Compound	Symmetry	measured	Functional	Result
Zr3As4	No. 220	-	PET-OMAD-S (machine-learned potential)	Poisson's ratio (Hill average) 0.287; longitudinal speed of sound in a polycrystal 5.302 km/s; transverse speed of sound in a polycrystal 2.900 km/s; elastic Debye temperature 361.4 K
La3SnO	No. 221	-	r2SCAN	Poisson's ratio (Hill average) 0.290; longitudinal speed of sound in a polycrystal 4.186 km/s; transverse speed of sound in a polycrystal 2.276 km/s; elastic Debye temperature 255.7 K
BaMgAu2Zn2	No. 164	-	PBEsol	Poisson's ratio (Hill average) 0.332; longitudinal speed of sound in a polycrystal 3.307 km/s; transverse speed of sound in a polycrystal 1.660 km/s; elastic Debye temperature 198.2 K
Zn7Al	No. 225	-	PBEsol	Poisson's ratio (Hill average) 0.344; longitudinal speed of sound in a polycrystal 4.285 km/s; transverse speed of sound in a polycrystal 2.092 km/s; elastic Debye temperature 287.2 K
CuInSb	P4/nmm	-	PBEsol	Poisson's ratio (Hill average) 0.394; longitudinal speed of sound in a polycrystal 3.542 km/s; transverse speed of sound in a polycrystal 1.481 km/s; elastic Debye temperature 178.8 K
ScCu4Zn	No. 216	-	HSE06	Poisson's ratio (Hill average) 0.307; longitudinal speed of sound in a polycrystal 4.943 km/s; transverse speed of sound in a polycrystal 2.610 km/s; elastic Debye temperature 360.3 K
TaRhSn	F-43m	-	PBEsol	Poisson's ratio (Hill average) 0.321; longitudinal speed of sound in a polycrystal 4.921 km/s; transverse speed of sound in a polycrystal 2.526 km/s; elastic Debye temperature 314.9 K
calcium nitride fluoride	No. 227	-	HSE06	Poisson's ratio (Hill average) 0.238; longitudinal speed of sound in a polycrystal 6.679 km/s; transverse speed of sound in a polycrystal 3.916 km/s; elastic Debye temperature 518.8 K
HfZr3O	No. 221	-	PBEsol	Poisson's ratio (Hill average) 0.281; longitudinal speed of sound in a polycrystal 5.244 km/s; transverse speed of sound in a polycrystal 2.893 km/s; elastic Debye temperature 365.9 K
YAg	Pm-3m	-	PBEsol	Poisson's ratio (Hill average) 0.313; longitudinal speed of sound in a polycrystal 4.090 km/s; transverse speed of sound in a polycrystal 2.134 km/s; elastic Debye temperature 250.1 K
Cu3SbS4	No. 215	-	PBEsol	Poisson's ratio (Hill average) 0.359; longitudinal speed of sound in a polycrystal 4.901 km/s; transverse speed of sound in a polycrystal 2.297 km/s; elastic Debye temperature 288.5 K
aluminum arsenide	-	Poisson's ratio = 0.27, microindentation hardness = 500 kgf/mm² (sphalerite, 50 g load), longitudinal speed of sound = 5.7 km/s (approximate, derived from GaAs/AlAs superlattice line frequencies with elastic model, along growth axis, Raman folded acoustic phonons), Debye temperature = 417 K (cubic, 300 K)	r2SCAN	Poisson's ratio (Hill average) 0.253; Vickers hardness (empirical estimate) 6.824 GPa; longitudinal speed of sound in a polycrystal 6.080 km/s; transverse speed of sound in a polycrystal 3.495 km/s; elastic Debye temperature 407.1 K